{"formula": "lithium copper antimonide Li₂CuSb", "sg": "F4̄3m, no. 216", "xc": "PBEsol", "mean atomic volume [Å³/atom]": 15.3}
{"formula": "barium digermanide", "sg": "R3̄m, no. 166", "case": "in the unit cell of SrGe₂", "xc": "rev-vdW-DF2", "calculated band gap [eV]": 0.00, "experimental value": "unstrained BaGe2 (orthorhombic, Pnma): band gap = 1.0 eV"}
{"formula": "RbKAu₂SeS", "sg": "Amm2, no. 38", "xc": "r2SCAN", "mean atomic volume [Å³/atom]": 30.4}
{"formula": "tI16-B₂CO", "case": "pressure: 5 GPa", "xc": "LDA", "calculated band gap [eV]": 2.94}
{"formula": "orthorhombic perovskite potassium niobate", "xc": "r2SCAN+D3(BJ)-ATM", "calculated band gap [eV]": 2.46}
{"formula": "silver iodate", "sg": "R3m, no. 160", "xc": "r2SCAN+D4", "ε(0)": 11.9}
{"formula": "Ta-Au-Mg compound Ta₂AuMg", "sg": "P4/mmm, no. 123", "xc": "PET-OMat-S (machine-learned potential)", "minimum optical phonon frequency ω_min at the Γ point (imaginary modes negative) [1/cm]": 81.33}
{"formula": "B₅N₃As₂", "sg": "Amm2, no. 38", "xc": "PET-OMAD-S (machine-learned potential)", "highest Γ-point phonon frequency of the simulation cell [1/cm]": 1407}
{"formula": "HfGe₃Zr₄N₂", "sg": "Fmmm, no. 69", "xc": "MACE-MPA-0 (machine-learned potential)", "remark": "doubtful: it relaxed to a cell whose proportions differ from the given one's by over 8%", "arithmetic mean of the Voigt and Reuss shear moduli [GPa]": 46.47, "E_VRH [GPa]": 122.2, "Poisson's ratio νH in the Hill approximation": 0.315, "speed of sound (longitudinal, polycrystalline) [km s⁻¹]": 4.843, "isotropic aggregate VS [km s⁻¹]": 2.516, "Debye characteristic temperature from elastic data [K]": 320.8}
{"formula": "H₄SnNI₃", "sg": "R3, no. 146", "xc": "PBEsol", "electron effective mass [m_e]": 0.32}
{"formula": "VNi", "sg": "P2/m", "xc": "HSE06", "remark": "doubtful: the cells may differ in a second way, such as a distortion that only some of them made, so their differences needn't come from the stated change", "density of electronic states g(E) within roughly 0.4 eV on either side of the Fermi level [states/eV per atom]": 0.591, "highest Γ-point phonon frequency of the simulation cell [1/cm]": 290.4}
{"formula": "indium bismuth antimonide In₄BiSb₃", "sg": "P4̄3m, no. 215", "case": "+0.8% [001] uniaxial strain", "xc": "PBEsol", "total energy per atom referenced to zero strain [meV atom⁻¹]": 0.182, "uniaxial stress (tension positive) [GPa]": 0.234}
{"formula": "CaNiCu2", "sg": "R3m", "xc": "PET-OMat-S (machine-learned potential)", "arithmetic mean of the Voigt and Reuss shear moduli [GPa]": 28.73, "E_VRH [GPa]": 74.85, "elastic modulus C11 [GPa]": 154.1, "elastic modulus C12 [GPa]": 60.81, "elastic modulus C13 [GPa]": 21.94, "elastic modulus C33 [GPa]": 87.81}
{"formula": "PNSe", "sg": "I212121", "xc": "PBEsol", "calculated min. direct gap [eV]": 1.642}
{"formula": "AgInGa2", "sg": "Pmm2", "case": "on the lattice of AgInSn2", "xc": "optB88-vdW", "remark": "doubtful", "density of electronic states g(E) within roughly 0.2 eV on either side of the Fermi level [states/eV per atom]": 0.524, "average vF [10⁵ m/s]": 7.055}
{"formula": "rubidium sodium magnesium arsenide RbNaMg₂As₂", "sg": "P4mm, no. 99", "xc": "HSE06", "elastic modulus C33 [GPa]": 22.98, "elastic modulus C44 [GPa]": 9.36, "Poisson's ratio νH in the Hill approximation": 0.228, "speed of sound (longitudinal, polycrystalline) [km s⁻¹]": 3.676, "isotropic aggregate VS [km s⁻¹]": 2.182, "Debye characteristic temperature from elastic data [K]": 239.3}